First-principles data

PrAuSn (P63mc); r²SCAN; Sn 5p PDOS per atom integrated over occupied states: 3.1; band center ε_5p − EF of occupied Sn states: -2.81 eV
Ce₄LiGe₄ (Pnma); r²SCAN; Ce 5d PDOS per atom integrated over occupied states: 2.1; band center ε_5d − EF of occupied Ce states: -2.12 eV; Ce 4f PDOS per atom integrated over occupied states: 1.1; band center ε_4f − EF of occupied Ce states: -0.45 eV; Ge 4s PDOS per atom integrated over occupied states: 1.4; band center ε_4s − EF of occupied Ge states: -8.11 eV
In₂MnSbSe₆ (C2/c); r2SCAN+rVV10; Mn 3d PDOS per atom integrated over occupied states: 5.3; band center ε_3d − EF of occupied Mn states: -3.33 eV; In 5s PDOS per atom integrated over occupied states: 1.0; band center ε_5s − EF of occupied In states: -6.51 eV; In 5p PDOS per atom integrated over occupied states: 1.6; Sb 5s PDOS per atom integrated over occupied states: 1.9
CuRuBa₂N (P4/mmm); r2SCAN+rVV10; Ba 5p PDOS per atom integrated over occupied states: 6.0; band center ε_5p − EF of occupied Ba states: -13.42 eV; Ru 4d PDOS per atom integrated over occupied states: 7.2; band center ε_4d − EF of occupied Ru states: -1.75 eV; Cu 3d PDOS per atom integrated over occupied states: 9.9; band center ε_3d − EF of occupied Cu states: -2.47 eV
ZnRh₂Ti (P4/mmm); r²SCAN; Ti 3d PDOS per atom integrated over occupied states: 2.7; band center ε_3d − EF of occupied Ti states: -3.06 eV; Rh 4d PDOS per atom integrated over occupied states: 8.5; band center ε_4d − EF of occupied Rh states: -3.12 eV; Zn 3d PDOS per atom integrated over occupied states: 10; band center ε_3d − EF of occupied Zn states: -7.39 eV
Ti₈C₄ON₃ (R3̄m); r²SCAN; N 2p PDOS per atom integrated over occupied states: 4.2; band center ε_2p − EF of occupied N states: -5.03 eV
Bi₂CdCaK₂ (Ibam); r2SCAN+rVV10; K 3p PDOS per atom integrated over occupied states: 6.0; occupied K 3p band center relative to the valence band maximum: -14.61 eV; Cd 4d PDOS per atom integrated over occupied states: 10; occupied Cd 4d band center relative to the valence band maximum: -8.36 eV; Bi 6s PDOS per atom integrated over occupied states: 1.8; occupied Bi 6s band center relative to the valence band maximum: -9.85 eV
NdP₅ (P2₁/m); r²SCAN; Nd 5d PDOS per atom integrated over occupied states: 1.9; occupied Nd 5d band center relative to the valence band maximum: -2.89 eV; P 3p PDOS per atom integrated over occupied states: 3.5; occupied P 3p band center relative to the valence band maximum: -3.90 eV
hexagonal Laves phase Os₂La; r²SCAN; La 5d PDOS per atom integrated over occupied states: 2.4; band center ε_5d − EF of occupied La states: -2.82 eV; La 4f PDOS per atom integrated over occupied states: 0.3; band center ε_4f − EF of occupied La states: -1.75 eV; Os 5d PDOS per atom integrated over occupied states: 6.9; band center ε_5d − EF of occupied Os states: -2.63 eV
Ba2ThIrO6 (Fm-3m); r²SCAN; Ba 5p PDOS per atom integrated over occupied states: 5.9; band center ε_5p − EF of occupied Ba states: -12.88 eV; Th 6d PDOS per atom integrated over occupied states: 1.6; band center ε_6d − EF of occupied Th states: -4.23 eV; Th 5f PDOS per atom integrated over occupied states: 0.8; band center ε_5f − EF of occupied Th states: -3.33 eV
HgAc₂O₂ (I4/mmm); r2SCAN+rVV10; Hg 5d PDOS per atom integrated over occupied states: 9.9; band center ε_5d − EF of occupied Hg states: -7.72 eV; Ac 6d PDOS per atom integrated over occupied states: 1.5; band center ε_6d − EF of occupied Ac states: -3.91 eV; Ac 5f PDOS per atom integrated over occupied states: 0.4; band center ε_5f − EF of occupied Ac states: -3.81 eV
Tl2SbSe3 (C2/m); r2SCAN+rVV10; Tl 6s PDOS per atom integrated over occupied states: 1.7; band center ε_6s − EF of occupied Tl states: -5.16 eV; Tl 6p PDOS per atom integrated over occupied states: 1.2; Sb 5s PDOS per atom integrated over occupied states: 1.9; band center ε_5s − EF of occupied Sb states: -8.30 eV; Sb 5p PDOS per atom integrated over occupied states: 2.4